Cu(100), with half a layer of Cl in fourfold hollows (c(2×2)), reaction H2 → H* + H* (on the surface's metal atoms), surface cell area 1.01 nm², p = 10 Pa by transition-state theory on r²SCAN+rVV10 (remark: this method missed its lab check on barriers; with estimated vibrations) => log10(A / s⁻¹) for the reaction from the adsorbed state at 250 °C 9.2, log10 k_fwd (k_fwd in s⁻¹, adsorbed reactant) at 250 °C -5.3
amorphous HfO2 surface bearing 6.7 OH groups per nm², reaction O-[C6H11]* + MoO2Cl2 → O-MoOCl2(O[C6H11])* at a full inhibitor layer of 3-hexyne (bound by hexyne + H* → C6H11*; 2.5 per nm²), surface cell area 1.19 nm², p = 10 Pa by transition-state theory on r²SCAN+rVV10 (remark: not checked against measurements; from a constrained structure, not a true saddle; one patch of a glass that a learned potential made; with estimated vibrations) => log10(A / s⁻¹) for the reaction from the adsorbed state at 400 °C 11.8, log10 k_fwd (k_fwd in s⁻¹, adsorbed reactant) at 400 °C 2.4